pristine TiN (100) facet, Ta atom (bonded to 5 F, and to N of the surface) of intact adsorbed TaF5, surface coverage 0.86 nm⁻²; PBEsol ΔSCF on r²SCAN+rVV10 geometries (remark: not checked against measurements; less sure for a transition metal in a compound); E_B(Ta 4f7/2) + Φ(adsorbate-free surface) − E_B(Ta 4f7/2 of Ta bonded to 5 F in gas-phase TaF5) -7.06 eV
distorted cubic TaN(100) without adsorbates, surface Ta atom (bonded to 5 N, and to Cl of the adsorbate; 0.5 Å below the adsorbate-free surface's top heavy atom; one of 2 alike) beside reacted SOCl2 (split into OS (on Ta) and 2 × Cl (on Ta)), surface coverage 0.65 nm⁻²; r²SCAN ΔSCF on r²SCAN+rVV10 geometries (remark: its lab check passed, but had no case like this; the thin slab distorts; the surface is metastable, as it has a lower form; the slab is probably too thin, so it may be 0.4 eV off; other products may be lower); E_B(Ta 4f7/2) − E_B(substrate Ta 4f7/2) 0.10 eV; Ta 4f7/2 core-level shift excluding final-state screening, relative to the same line of the substrate 0.01 eV; final-state contribution to the Ta 4f7/2 core-level shift relative to the substrate peak 0.09 eV
uncovered (100) face of Si0.5Ge0.5, reconstructed into asymmetric dimers with primitive (2×2) periodicity, Ta atom (bonded to 5 Cl, and to Ge of the surface) of intact adsorbed TaCl5, surface coverage 0.82 nm⁻²; PBEsol ΔSCF on r²SCAN+rVV10 geometries (remark: not checked against measurements; one random arrangement of the alloy; partly dissociated, with a bond stretched by over 18%; less sure, as electrons probably drifted into a level that the hole pulls down; less sure for a transition metal in a compound); XPS chemical shift of Ta 4f7/2 vs. Ta bonded to 5 Cl in TaCl5(g) -3.00 eV
a-InGaZnO4 (6.9 OH/nm²), Ta atom (in C12H29N3Ta; bonded to 3 N, and to 2 O of the surface) of the adsorbed product of the step O-H* + Ta(NtBu)(NEt2)3 → O-Ta(NtBu)(NEt2)2* + HNEt2, surface coverage 0.86 nm⁻²; HSE06 ΔSCF on r²SCAN+rVV10 geometries (remark: not checked against measurements; one small patch, and a learned potential made the glass; the surface is metastable, as it has a lower form; the product may have lower forms; less sure for a transition metal in a compound); core-level Ta 4f7/2 binding-energy shift (relative to Ta bonded to 4 N in gaseous Ta(NtBu)(NEt2)3) 0.18 eV